Simulation summary

NaCu2HgF8 (I422)
functional: r2SCAN
states at the Fermi level per eV per atom of its element (Cu 3d): 1.21
states at the Fermi level per eV per atom of its element (Hg 5d): 0.092
states at the Fermi level per eV per atom of its element (F 2p): 0.34

Nb14PtSn (Cmmm)
functional: r2SCAN
states at the Fermi level per eV per atom of its element (Nb 4d): 0.85
states at the Fermi level per eV per atom of its element (Pt 5d): 0.34
states at the Fermi level per eV per atom of its element (Sn 5s): 0.041
states at the Fermi level per eV per atom of its element (Sn 5p): 0.26